Simulation summary

compound	symmetry	system	method	result
ordered Cd0.25Zn0.75S0.5Te0.5	Cmm2	-	r2SCAN meta-GGA	lattice constant a 8.281 Å; lattice constant b 8.372 Å; lattice constant c 5.832 Å; density 5.157 g/cm³; mean distance to the nearest neighbour 2.470 Å; shortest distance from Cd to its first shell of neighbours 2.569 Å
ordered W0.5Mo0.5SSe	P-6m2	-	optB88-vdW	mean electron effective mass 0.45 m_e
Ta3HfO8	Immm	at a pressure of 3 GPa	optB88-vdW	density of states within about 0.4 eV of the Fermi level 0.420 states/eV per atom
W4CoNi	R-3m	at 3 GPa	DFT (PBEsol)	change in volume -1.201 %